DFT results

crystal	symmetry	functional	result
YCu8Zn3	P3m1	r²SCAN	Y 4d projected DOS at the Fermi level (states/eV per Y atom) 0.98; Cu 3d projected DOS at the Fermi level (states/eV per Cu atom) 0.096; Zn 3d projected DOS at the Fermi level (states/eV per Zn atom) 0.008
Mg2AuZn	P4/mmm	r²SCAN	Au 5d projected DOS at the Fermi level (states/eV per Au atom) 0.041; Zn 3d projected DOS at the Fermi level (states/eV per Zn atom) 0.004
HfTi4Zn	P4/mmm	r²SCAN	Hf 5d projected DOS at the Fermi level (states/eV per Hf atom) 1.43; Ti 3d projected DOS at the Fermi level (states/eV per Ti atom) 1.15; Zn 3d projected DOS at the Fermi level (states/eV per Zn atom) 0.018
CuCr4SnSe8	F-43m	r²SCAN	Cu 3d projected DOS at the Fermi level (states/eV per Cu atom) 0.057; Cr 3d projected DOS at the Fermi level (states/eV per Cr atom) 0.39; Sn 5s projected DOS at the Fermi level (states/eV per Sn atom) 0.51; Sn 5p projected DOS at the Fermi level (states/eV per Sn atom) 0.082; Se 4p projected DOS at the Fermi level (states/eV per Se atom) 0.16
NbNi4In	Cmcm	r²SCAN	Nb 4d projected DOS at the Fermi level (states/eV per Nb atom) 0.27; Ni 3d projected DOS at the Fermi level (states/eV per Ni atom) 0.22; In 5s projected DOS at the Fermi level (states/eV per In atom) 0.020; In 5p projected DOS at the Fermi level (states/eV per In atom) 0.26
YIrGe	P4/nmm	r²SCAN	Y 4d projected DOS at the Fermi level (states/eV per Y atom) 0.63; Ir 5d projected DOS at the Fermi level (states/eV per Ir atom) 0.18; Ge 4s projected DOS at the Fermi level (states/eV per Ge atom) 0.014; Ge 4p projected DOS at the Fermi level (states/eV per Ge atom) 0.26
Mg3AgZn8	R3m	r²SCAN	Ag 4d projected DOS at the Fermi level (states/eV per Ag atom) 0.038; Zn 3d projected DOS at the Fermi level (states/eV per Zn atom) 0.006
MgPdAu6	P-6m2	r²SCAN	Pd 4d projected DOS at the Fermi level (states/eV per Pd atom) 0.42; Au 5d projected DOS at the Fermi level (states/eV per Au atom) 0.094
CuAu14Si	Amm2	r²SCAN	Cu 3d projected DOS at the Fermi level (states/eV per Cu atom) 0.086; Au 5d projected DOS at the Fermi level (states/eV per Au atom) 0.093; Si 3p projected DOS at the Fermi level (states/eV per Si atom) 0.49
MoMn4Zn	F-43m	r²SCAN	Mo 4d projected DOS at the Fermi level (states/eV per Mo atom) 0.87; Mn 3d projected DOS at the Fermi level (states/eV per Mn atom) 0.76; Zn 3d projected DOS at the Fermi level (states/eV per Zn atom) 0.016
TaMnFeIr	F-43m	r²SCAN	Ta 5d projected DOS at the Fermi level (states/eV per Ta atom) 0.29; Mn 3d projected DOS at the Fermi level (states/eV per Mn atom) 0.12; Fe 3d projected DOS at the Fermi level (states/eV per Fe atom) 0.27; Ir 5d projected DOS at the Fermi level (states/eV per Ir atom) 0.16
Y2Co2NiB6	Cmmm	r²SCAN	Y 4d projected DOS at the Fermi level (states/eV per Y atom) 0.24; Co 3d projected DOS at the Fermi level (states/eV per Co atom) 0.65; Ni 3d projected DOS at the Fermi level (states/eV per Ni atom) 0.50; B 2p projected DOS at the Fermi level (states/eV per B atom) 0.18
Tl5AsSe	P21/m	r2SCAN+rVV10	Tl 6s projected DOS at the Fermi level (states/eV per Tl atom) 0.027; Tl 6p projected DOS at the Fermi level (states/eV per Tl atom) 0.14; As 4s projected DOS at the Fermi level (states/eV per As atom) 0.035; As 4p projected DOS at the Fermi level (states/eV per As atom) 0.25; Se 4p projected DOS at the Fermi level (states/eV per Se atom) 0.086
RaCeMn2O5	P4/mmm	r2SCAN+U	Ra 6d projected DOS at the Fermi level (states/eV per Ra atom) 0.005; Ce 5d projected DOS at the Fermi level (states/eV per Ce atom) 0.018; Ce 4f projected DOS at the Fermi level (states/eV per Ce atom) 2.35; Mn 3d projected DOS at the Fermi level (states/eV per Mn atom) 0.17; O 2p projected DOS at the Fermi level (states/eV per O atom) 0.091
ScZrTi	Cmcm	r²SCAN	Sc 3d projected DOS at the Fermi level (states/eV per Sc atom) 0.94; Zr 4d projected DOS at the Fermi level (states/eV per Zr atom) 0.76; Ti 3d projected DOS at the Fermi level (states/eV per Ti atom) 0.91
Nd2BC	C2/m	r2SCAN+rVV10	Nd 5d projected DOS at the Fermi level (states/eV per Nd atom) 0.75; B 2p projected DOS at the Fermi level (states/eV per B atom) 0.18; C 2p projected DOS at the Fermi level (states/eV per C atom) 0.16